DFT results

Q: What does DFT (r2SCAN) give for Mg3Rh4Zn in R-3m?
A: The resistivity times mean free path along worst axis is 9.76 ×10⁻¹⁶ Ω m².

Q: What does DFT (r2SCAN) give for Sc₆MgIn in P4/mmm?
A: The formation energy is -0.16 eV/atom.

Task: estimate the DFT (r2SCAN) result for Nb₄MoGe₃ in I4/mcm.
Answer: field gradient Vzz (Nb) -1.65 ×10²¹ V/m², field gradient's asymmetry (Nb) 0.13, quadrupole coupling size (Nb) 12.8 MHz, highest NQR line (Nb) 2.13 MHz, field gradient Vzz (Mo) -5.40 ×10²¹ V/m² and field gradient's asymmetry (Mo) 0.00

Q: What does DFT (r2SCAN) give for MnPtZn4 in Cmmm?
A: The resistivity times mean free path along worst axis is 18.3 ×10⁻¹⁶ Ω m².